Crystal; Case; Theory; Remark; Result
amorphous Ge0.21Sb0.17Se0.62; -; r2SCAN+D3; a learned potential made the glass; formation energy -0.192 eV/atom
amorphous Al0.55Ca0.26Si0.19O1.465; -; r2SCAN+rVV10; "a learned potential made the glass; this method failed its lab check; its conductivities tend to be low"; "Allen-Feldman thermal conductivity at 300 K 1.08 W/(m K); thermal diffusivity at 300 K 0.491 mm²/s"
amorphous As31Ge24Se37Te8; -; r2SCAN+rVV10; "a learned potential made the glass; its conductivities tend to be high"; "Cahill-Pohl minimum thermal conductivity at 300 K 0.30 W/(m K); Cahill-Pohl minimum thermal conductivity at high temperature 0.31 W/(m K); longitudinal speed of sound 2.45 km/s; transverse speed of sound 1.36 km/s"
amorphous Ge0.32Si0.2Sb0.05Te0.31S0.12; -; r2SCAN+D3; a learned potential made the glass; formation energy -0.001 eV/atom
amorphous C-H (9 at.% H, balance C, ρ = 2.276 g/cm³); -; r2SCAN+rVV10; a learned potential made the glass; pressure 3.4 GPa
amorphous In–O (40 at.% In and 60 at.% O); O self-interstitial; HSE; "this method missed its lab check; a learned potential made the glass; only 2 of 6 sites gave a value"; "standard deviation over sites of the vertical level above valence band (charge 0 to +1) 0.20 eV; standard deviation over sites of the vertical level above valence band (charge -1 to -2) 0.18 eV"
amorphous Ga–O (40 at.% Ga and 60 at.% O); La atom occupying a Ga site, mean over sites, Fermi level at the valence band's top, against double hcp La and α-Ga; r²SCAN; "the same calculation in HSE06 failed its lab check; a learned potential made the glass"; "formation energy (charge +1) -3.78 eV; formation energy (charge 0) -3.56 eV"
amorphous In0.18Ge0.31Te0.1S0.41; -; r2SCAN+rVV10; "a learned potential made the glass; this method failed its lab check; its conductivities tend to be low"; "Allen-Feldman thermal conductivity (100 K) 0.190 W/(m K); Allen-Feldman thermal conductivity (150 K) 0.209 W/(m K); Allen-Feldman thermal conductivity (200 K) 0.217 W/(m K); Allen-Feldman thermal conductivity (250 K) 0.222 W/(m K); Allen-Feldman thermal conductivity (400 K) 0.228 W/(m K); Allen-Feldman thermal conductivity (500 K) 0.229 W/(m K)"
amorphous Al0.35Si0.25Mg0.22La0.18O1.515; -; a learned potential; -; "density 3.557 g/cm³; number density 75.848 atoms/nm³; mean coordination of the cations 4.833"
amorphous LaZrAlOxNy (La:Zr:Al = 44:32:24, O:N = 73:27); -; r2SCAN+rVV10; a learned potential made the glass; "density 5.403 g/cm³; Young's modulus 98.111 GPa; mean coordination of the cations 5.684; mean bond length 2.261 Å; formation energy -3.008 eV/atom"
amorphous Ta0.56Ti0.37Nb0.07O2.315; -; r2SCAN+rVV10; a learned potential made the glass; "Cahill-Pohl minimum thermal conductivity at 300 K 0.86 W/(m K); Cahill-Pohl minimum thermal conductivity at high temperature 0.94 W/(m K); longitudinal speed of sound 4.52 km/s; transverse speed of sound 2.44 km/s"
amorphous Hf0.43Ta0.3Lu0.27O2.015; -; r2SCAN+rVV10; a learned potential made the glass; "harmonic heat capacity (500 K) 0.319 J/(g K); harmonic heat capacity (600 K) 0.330 J/(g K)"